DFT results

tetragonal Ta-Rh-Al compound TaRh4Al5 in P4/mmm; PBEsol; ΔEf: -0.91 eV per atom
monoclinic titanium iridium germanide (Ti2IrGe2) in C2/m; HSE06 (remark: doubtful: it includes the strain energy of another functional's geometry); ΔEf: -0.69 eV per atom
SmPdZn in P-62m; PBEsol; ΔEf: -0.62 eV per atom
AlP3 in R-3m; rev-vdW-DF2 (remark: doubtful: it includes the strain energy of another functional's geometry); ΔEf: -0.26 eV per atom
orthorhombic Mg-Lu-Rh-Cu compound MgLu3Rh3Cu2 in Amm2; PBEsol; ΔEf: -0.53 eV per atom
orthorhombic Y-Sc-Hf compound YSc4Hf in Amm2; PBEsol; ΔEf: 0.03 eV per atom
In4Ga3BSb8 in P3m1; MS-B86bl; ΔEf: 0.03 eV per atom
La4BiSb2Te in P-1; PBEsol; ΔEf: -1.32 eV per atom
monoclinic copper zirconium sulfide (Cu2ZrS3) in C2/m; HSE06; ΔEf: -1.05 eV per atom
hexagonal Hf-Ti-Al compound Hf2TiAl3 in P63/mmc; r2SCAN; ΔEf: -0.42 eV per atom
orthorhombic Cd1 Cu1 Mg1 Si2 Ti2 Zn2 in Amm2; SG4; ΔEf: -0.28 eV per atom
monoclinic ordered Hf0.25Zr1.75S in Cm; PBEsol; ΔEf: -1.15 eV per atom
hexagonal Y-Ni-Au-In compound Y3Ni2AuIn3 in P-62m; r2SCAN; ΔEf: -0.63 eV per atom
monoclinic ordered In0.625Ga0.375Te0.5Se0.5 in Cm; PET-MAD-S 1.6+D3(BJ) (machine-learned potential); ΔEf: -0.50 eV per atom
monoclinic Al5 In1 Se3 Te3 in Cm; rev-vdW-DF2; ΔEf: -0.51 eV per atom
hexagonal B6 N1 P5 in P-62m; PET-OMat-S (machine-learned potential) (remark: doubtful: it includes the strain energy of another functional's geometry); ΔEf: -0.09 eV per atom
Sc2Cu2Zn3 in C2/m; vdW-DF3-opt1 (remark: doubtful: it includes the strain energy of another functional's geometry); ΔEf: -0.33 eV per atom
monoclinic scandium gallium aluminum nitride (Sc2Ga3AlN6) in C2/m; PBEsol; ΔEf: -0.96 eV per atom
rhombohedral potassium lanthanum sulfide (KLaS2) in R-3m; SevenNet-0 (machine-learned potential); ΔEf: -1.93 eV per atom
K5Rb3Th2Se8 in P1; PBEsol; ΔEf: -1.35 eV per atom
Rb4Ag2PAs in Amm2; MACE-MPA-0 (machine-learned potential); ΔEf: -0.33 eV per atom
VWMoPd in I4mm; HSE06; ΔEf: -0.07 eV per atom
monoclinic thallium indium scandium oxide (Tl3InSc4O8) in Pm; r2SCAN; ΔEf: -2.53 eV per atom
cubic strontium titanium ruthenium oxide (Sr2TiRuO6) in Fm-3m; MS-PBEl; ΔEf: -2.46 eV per atom
Co4ZrNbGe4 in Cmmm; LDA (remark: doubtful: it includes the strain energy of another functional's geometry); ΔEf: -0.44 eV per atom
orthorhombic RuB2; PET-OMat-S (machine-learned potential); ΔEf: -0.27 eV per atom
trigonal Ag-Cu compound AgCu2 in P-3m1; r2SCAN; ΔEf: 0.12 eV per atom
tetragonal gold silicide (Au4Si) in I-42m; PBEsol; ΔEf: -0.05 eV per atom
orthorhombic Hf-Bi compound HfBi3 in Cmcm; HSE06; ΔEf: -0.10 eV per atom
rhombohedral copper antimonide (Cu2Sb3) in R-3c; SG4 (remark: doubtful: it includes the strain energy of another functional's geometry); ΔEf: 0.04 eV per atom
hexagonal hafnium manganese germanide (Hf2Mn3Ge) in P63/mmc; PBEsol; ΔEf: -0.44 eV per atom
monoclinic ordered HfS0.5Se1.5 in P2/m, atomically thin sheet, 1-layer; r2SCAN (remark: doubtful: it includes the strain energy of another functional's geometry); ΔEf: -1.60 eV per atom